{"formula": "individual Cr adatom at the Rh(111) B-step with triangular microfacets", "xc": "transition-state theory on RPBE with PBEsol's prefactor", "remark": "the same calculation in r2SCAN+rVV10 missed its lab check on barriers; the search for paths was incomplete; a saddle lies slightly off the traced path; only a scale, as the barrier is under 3 kT", "rate per path of hopping on the terrace (250 °C) [s⁻¹]": 1.8e+11, "rate per path of hopping on the terrace (400 °C) [s⁻¹]": 3.2e+11}
{"formula": "a single Sn adatom at a B step (with a triangular microfacet) of Ir(111)", "xc": "transition-state theory on RPBE with r²SCAN+rVV10's prefactor", "remark": "the same calculation in r2SCAN+rVV10 missed its lab check on barriers", "rate per path of hopping on the terrace (25 °C) [s⁻¹]": 1.3e+10, "rate per path of hopping on the terrace (100 °C) [s⁻¹]": 3.4e+10}